r²SCAN run on Th3Ni3Sb4 [I-43d] finished: density = 10.15 g/cm³, energy above competing phases = -184 meV/atom, cohesive energy = 5.20 eV/atom
r²SCAN run on Ag3Co(CN)6 [C2/m] finished: density = 3.37 g/cm³, energy above competing phases = 385 meV/atom, cohesive energy = 5.11 eV/atom
r²SCAN run on Ta4PdSi [P4/mcc], no spin finished: density = 14.28 g/cm³, cohesive energy = 7.10 eV/atom, states at Fermi level = 0.96 per eV per atom
r2SCAN+U run on Co2VO4 [Cm] finished: density = 5.23 g/cm³, energy above competing phases = 54 meV/atom
r2SCAN+rVV10 run on TlHgI3 [Pnma] finished: density = 6.86 g/cm³, energy above competing phases = 17 meV/atom, cohesive energy = 1.98 eV/atom
GGA-PBE run on La2Pt9B6 [P6/mmm] finished: density = 13.09 g/cm³, energy above competing phases = 170 meV/atom, cohesive energy = 6.08 eV/atom, states at Fermi level = 0.38 per eV per atom
r2SCAN+rVV10 run on CaFeSbI7 [P-1] finished: density = 4.75 g/cm³, energy above competing phases = 66 meV/atom, cohesive energy = 2.75 eV/atom
r²SCAN run on RbCuO2 [Cmcm] finished: density = 3.87 g/cm³, energy above competing phases = -79 meV/atom, cohesive energy = 3.72 eV/atom
GGA-PBE run on Ti2O2(BO3) [C2/c] finished: density = 3.92 g/cm³, energy above competing phases = 99 meV/atom, cohesive energy = 6.76 eV/atom, states at Fermi level = 0.34 per eV per atom
r²SCAN run on Ti6FeSb [P42/mnm] finished: density = 5.73 g/cm³, energy above competing phases = 94 meV/atom, cohesive energy = 4.60 eV/atom, states at Fermi level = 0.61 per eV per atom
r2SCAN+rVV10 run on Ru2SeS3 [P21] finished: density = 6.75 g/cm³, energy above competing phases = 25 meV/atom, cohesive energy = 4.89 eV/atom
r2SCAN+rVV10 run on Tl2BaTe2 [R-3m] finished: density = 6.97 g/cm³, cohesive energy = 3.42 eV/atom
r2SCAN+U run on HgMn3O6 [P2/m] finished: density = 6.03 g/cm³, energy above competing phases = 69 meV/atom, states at Fermi level = 0.06 per eV per atom
GGA-PBE run on K2Cu2Zr3Se8 [C2/m] finished: density = 4.70 g/cm³, cohesive energy = 4.42 eV/atom
r²SCAN run on MgAl2Te4 [I-4] finished: density = 4.24 g/cm³, cohesive energy = 3.28 eV/atom
r²SCAN run on V2N3 [P-3m1] finished: density = 4.44 g/cm³, energy above competing phases = 352 meV/atom, cohesive energy = 5.48 eV/atom, states at Fermi level = 0.41 per eV per atom
r²SCAN run on chromium(I) hydride (CrH) [P63/mmc] finished: density = 5.66 g/cm³, energy above competing phases = 46 meV/atom, cohesive energy = 2.87 eV/atom, states at Fermi level = 0.33 per eV per atom
GGA-PBE run on SrCa3 [Fm-3m] finished: density = 1.93 g/cm³, energy above competing phases = 26 meV/atom, cohesive energy = 1.81 eV/atom, states at Fermi level = 1.76 per eV per atom
r2SCAN+U run on Ba2HfZrO6 [Fm-3m] finished: density = 7.22 g/cm³, energy above competing phases = 0 meV/atom
r2SCAN+U run on LaYMn2O6 [R3] finished: density = 6.10 g/cm³, energy above competing phases = 46 meV/atom
r²SCAN run on Mn2CdP2 [P-3m1] finished: density = 5.17 g/cm³, cohesive energy = 3.23 eV/atom
r²SCAN run on LaMnSiF [P4/nmm] finished: density = 5.48 g/cm³, energy above competing phases = 2 meV/atom, cohesive energy = 5.09 eV/atom, states at Fermi level = 0.08 per eV per atom
r²SCAN run on AuVS2 [P63/mmc], no spin finished: density = 7.69 g/cm³, cohesive energy = 4.33 eV/atom
r2SCAN+rVV10 run on PbMn2O3(CO3) [P-1] finished: density = 6.26 g/cm³, energy above competing phases = 67 meV/atom, cohesive energy = 5.24 eV/atom
r2SCAN+rVV10 run on Rb5Nb4VO15 [Pm] finished: density = 4.72 g/cm³, energy above competing phases = 27 meV/atom, cohesive energy = 5.86 eV/atom
r²SCAN run on CuB3Se5 [P1] finished: density = 5.31 g/cm³, energy above competing phases = 84 meV/atom, cohesive energy = 4.04 eV/atom
r²SCAN run on MnCo2B [I-4] finished: density = 7.78 g/cm³, energy above competing phases = 128 meV/atom, cohesive energy = 4.87 eV/atom, states at Fermi level = 0.30 per eV per atom
PBE+U run on MnO [Pmn21] finished: density = 4.05 g/cm³; vs experiment: MnO (manganosite, cubic, Fm-3m): density = 5.364 g/cm³ (specific gravity)
r²SCAN run on Sc3Mg3NiSi2 [P-62m] finished: density = 3.24 g/cm³, energy above competing phases = 41 meV/atom, cohesive energy = 3.98 eV/atom, states at Fermi level = 0.26 per eV per atom
GGA-PBEsol run on Zr3Co [Pnma] finished: density = 7.14 g/cm³, states at Fermi level = 1.39 per eV per atom; vs experiment: Zr3Co (PuBr3 (BRe3) type, Cmcm): density = 7.07 g/cm³
r2SCAN+rVV10 run on SiAs2O6F2 [P-3] finished: density = 3.89 g/cm³, cohesive energy = 4.67 eV/atom
GGA-PBE run on BaAg2Sn2 [I4/mmm] finished: density = 7.09 g/cm³, energy above competing phases = -22 meV/atom, cohesive energy = 3.06 eV/atom, states at Fermi level = 0.37 per eV per atom; vs experiment: density = 7.47 g/cm³ (ThCr2Si2 type, X-ray density, X-ray diffraction)